Simulation summary

Within PBE, the point defect Y_Ta in a sheet of TaSe2 (14.3% Y) is found to have a WF of 5.53 eV.
Within HSEsol, a (11-20) slab of Al2CTe [R3m] (5.4 Å film) is found to have a valence band maximum below the vacuum level of 4.80 eV.
Within PBE, a neutral Cu vacancy (site 3 of 3) in AuCuSn2 [R3] (24-atom cell) is found to have a mean outward NN displacement Δr around the defect of -0.074 Å and a largest displacement magnitude among host-lattice atoms of 0.131 Å.
The neutral point defect Al_i in Al3PAs2 [Imm2] (30-atom cell) was studied in PBE, where its largest displacement magnitude among host-lattice atoms equals 0.242 Å.
Si3GeO8 [C2] was studied in revPBE, where its reciprocal of the direction-averaged inverse hole effective mass equals 2.362 m_e.
A (10-10) slab of Hf2CrN3 [P-3m1] (8.2 Å film) was studied in RPBE (remark: doubtful: it includes the strain energy of another functional's geometry), where its γ_surf equals 2.34 J/m2.
A (11-20) slab of KO3Br (about 12 Å thick) was studied in r2SCAN, where its valence band maximum below the vacuum level equals 6.76 eV.
A (010) slab of HfNiGeSi [P21/m] (3.7 Å film) was studied in PBEsol, where its γ_surf equals 1.77 J/m2.
Within PBE, a (001) slab of LiBr (about 14 Å thick, with Ag for the outermost Li) is found to have a computed energy band gap of 1.12 eV.
Within optB86b-vdW, a (010) slab of PdNiSi2 [Pmn21] (21.5 Å film) is found to have an average DOS within approximately ±0.2 eV of the Fermi level of 0.347 states/eV per atom.
The (100) surface of HgMg4Te5 [I-4] (15.3 Å film) was studied in PBEsol, where its CBM depth below vacuum equals 4.82 eV.
Al2ZrO5 [Cmcm] was studied in SevenNet-0 (machine-learned potential), where its atomic volume equals 11.6 Å^3/atom.